Computed values

When Ca incorporated on the Sn sublattice (CaSn) in rutile tin dioxide (charge 0, spin 1, about C2v symmetry, nucleus: Sn with 6 O at 1.99 to 2.08 Å, 4.78 Å from the atom with the most spin, mean of 2 alike) is calculated with r²SCAN on HSE06 geometries (remark: the isotropic part lacks core polarization), the isotropic ¹¹⁹Sn hyperfine coupling constant A_iso is 11.4 MHz and the anisotropic ¹¹⁹Sn hyperfine coupling constant b (A∥ = a + 2b) is 0.14 MHz.